According to transition-state theory on optB88-vdW//r²SCAN+rVV10, the reaction O-H* + ZnEt2 → O-ZnEt* + C2H6 (ZnEt2 = diethylzinc) at a full inhibitor layer of (dimethylamino)trimethylsilane (bound by SiMe3(NMe2) + H* → SiC3H9* + C2H7N; 2.5 per nm²), less one molecule per cell, on amorphous HfO₂ film surface with an areal OH density of 6.7/nm² (1.19 nm² surface unit cell, gas-phase pressure of 10 Pa) (remark: not checked against measurements; one patch of a glass that a learned potential made; with estimated vibrations) has a base-10 logarithm of the per-site net rate in s⁻¹ at 150 °C, assuming no competing reactions of 4.4, a base-10 logarithm of the per-site net rate in s⁻¹ at 250 °C, assuming no competing reactions of 4.3 and a base-10 logarithm of the per-site net rate in s⁻¹ at 350 °C, assuming no competing reactions of 4.2.

At the transition-state theory on rev-vdW-DF2//r²SCAN+rVV10 level, the reaction [C7H5O2]* + Ru(EtCp)2 → EtCp* + [C7H5O2]Ru(EtCp) (Ru(EtCp)2 = bis(ethylcyclopentadienyl)ruthenium) at a full inhibitor layer of benzoic acid (bound by PhCOOH + OH* → C7H5O2* + H2O; 3.4 per nm²) on amorphous SiO₂ film surface with an areal OH density of 4.1/nm² (1.45 nm² surface unit cell, gas-phase pressure of 10 Pa) (remark: not checked against measurements; from a constrained structure, not a true saddle; one patch of a glass that a learned potential made; the final products' energy is unknown; the slab has a lower form; with estimated vibrations) shows a base-10 logarithm of the per-site net rate in s⁻¹ at 150 °C, assuming no competing reactions of -61.0, a base-10 logarithm of the per-site net rate in s⁻¹ at 250 °C, assuming no competing reactions of -50.0 and a base-10 logarithm of the per-site net rate in s⁻¹ at 350 °C, assuming no competing reactions of -42.5.